Q: What does RPBE on rescaled rev-vdW-DF2 geometries give for substitutional N on the Rh site 3.3 Å below the Si-terminated (011) surface of MnP-type RhSi (cell edges b₀ < a₀ < c₀, N sits off the site in the optimized structure) (remark: the same calculation in rev-vdW-DF2 missed its lab check on pure metals)?
A: The substitution energy (N taken from gaseous NH3 minus 3/2 H2, Rh returned to solid Rh) is 3.74 eV.

Task: estimate the BEEF-vdW on rescaled rev-vdW-DF2 geometries result for Sb-doped Cu(110) (one substitutional dopant, site 2.5 Å below the surface) (remark: the same calculation in rev-vdW-DF2 missed its lab check on pure metals).
Answer: substitution energy (Sb taken from gaseous SbH3 minus 3/2 H2, Cu returned to solid Cu) -0.66 eV and segregation energy (from the like site 3.7 Å deep, negative if this site is favored) 0.07 eV

Q: What does rev-vdW-DF2 give for the Cu_Ni substitutional defect in the first atomic layer of the Ni-terminated δ-Ni$_2$Si(100) surface (indices refer to a cell with b < a < c) (remark: this method missed its lab check on pure metals; the clean slab may be magnetic)?
A: The substitution energy (Cu taken from solid Cu, Ni returned to ferromagnetic solid Ni) is 0.14 eV.

Q: What does RPBE on rescaled rev-vdW-DF2 geometries give for Ta in place of one Si atom 1.5 Å below the Si-terminated IrSi(011) surface (axes b < a < c) (remark: the same calculation in rev-vdW-DF2 missed its lab check on pure metals; a whole plane shifted sideways, so it may depend on the slab's size)?
A: The substitution energy (Ta taken from solid Ta, Si returned to solid Si) is 1.00 eV.

Q: What does rev-vdW-DF2 give for F in place of one Si atom 0.4 Å below the Si-terminated ZrSi2(021) surface (axes c < a < b, F relaxes off the site) (remark: this method missed its lab check on pure metals)?
A: The substitution energy (F taken from gaseous HF minus ½ H2, Si returned to solid Si) is -1.02 eV and the segregation energy (from the like site 5.3 Å deep, negative if this site is favored) is -2.68 eV.

Q: What does BEEF-vdW on rescaled rev-vdW-DF2 geometries give for P substituting for one Si atom in the topmost atomic layer of Si-terminated C54 TiSi$_2$(111) (lattice parameters a < b < c) (remark: the same calculation in rev-vdW-DF2 missed its lab check on pure metals; the clean surface is partly reconstructed)?
A: The substitution energy (P taken from gaseous PH3 minus 3/2 H2, Si returned to solid Si) is -0.80 eV and the segregation energy (from the like site 4.4 Å deep, negative if this site is favored) is -0.37 eV.

Q: What does RPBE on rescaled rev-vdW-DF2 geometries give for the NiAl(110) slab with one H atom substituted at the Al site 4.2 Å below its Al/Ni-terminated surface (H sits at the side of the vacancy, whose formation is included) (remark: the same calculation in rev-vdW-DF2 missed its lab check on pure metals)?
A: The substitution energy (H taken from gaseous ½ H2, Al returned to solid Al) is 2.59 eV.

Q: What does BEEF-vdW on rescaled rev-vdW-DF2 geometries give for S-doped Rh(100) (one substitutional dopant, site 1.8 Å below the surface) (sulfur relaxes away from the ideal site) (remark: the same calculation in rev-vdW-DF2 missed its lab check on pure metals; metastable, as the impurity lies over 1 eV lower away from the site)?
A: The substitution energy (S taken from gaseous H2S minus H2, Rh returned to solid Rh) is 0.25 eV and the segregation energy (from the like site 3.7 Å deep, negative if this site is favored) is -0.98 eV.